Simulation summary

crystal	space group	functional	energy of formation [eV per atom]	lab value
SrAu2In2	No. 62	r2SCAN+rVV10	-0.62	-
ZB gallium arsenide	-	r2SCAN+rVV10	-0.44	formation enthalpy -71 kJ/mol (298 K)
fcc scandium	-	DFT (r2SCAN)	0.07	-
LaGd3Mo6O24	No. 1	DFT (r2SCAN)	-2.71	-
W4B3	No. 7	DFT (r2SCAN)	-0.34	-
InGeSe3	No. 162	r2SCAN+rVV10	-0.51	-
LiCu7Sb8F48	No. 225	DFT (r2SCAN)	-2.24	-
YAgAl2	No. 166	DFT (r2SCAN)	-0.46	-
ScHf3N	No. 31	DFT-PBEsol	-0.80	-
Th2Re2Si2C	No. 12	DFT (r2SCAN)	-0.66	-
CdSnAsP	No. 24	r2SCAN+rVV10	-0.17	-
Ba3GaN3	No. 176	DFT (r2SCAN)	-0.70	-
Ca3MgZr4(AsO4)8	No. 121	B3LYP	-2.29	-
Zr3SnO8	P-43m	DFT (r2SCAN)	-3.23	-
ordered CdSe0.5S0.5	No. 156	r2SCAN+rVV10	-0.75	-
LaCu3Si2	C2/m	DFT (r2SCAN)	-0.46	-
La3Ni3Zn	No. 63	DFT-PBEsol	-0.32	-
Zn15BeGa8O16N8	P1	B3LYP	-1.30	-
Zr5Sb3Se	No. 193	DFT (r2SCAN)	-0.96	-
Na3ScBr6	P-31c	r2SCAN+rVV10	-1.85	-
SrGeO3 (strontium germanate)	No. 2	hybrid DFT (HSE06)	-2.39	-
MgBe15Te8S8	No. 5	r2SCANh	-0.82	-
BaTi6O13 (barium hexatitanate)	No. 2	hybrid DFT (HSE06)	-3.22	-
AlB2-type ytterbium diboride	-	DFT (r2SCAN)	-0.49	-
NaTiTaSi2O8(SO4)	No. 9	DFT (r2SCAN)	-2.66	-
Y2GaAs	No. 63	DFT (r2SCAN)	-1.27	-
La4AuI5	No. 12	r2SCAN+rVV10	-1.42	-
MnVOF5·4H2O	No. 4	r2SCAN+U+rVV10	-1.79	-
MnGa	No. 4	DFT (r2SCAN)	-0.13	-
SrMg7Al16Ge8N32	I-42m	r2SCANh	-1.12	-
Nb48GaSi15	No. 1	DFT (r2SCAN)	-0.47	-
Sc5Si6	No. 65	DFT (r2SCAN)	-0.76	-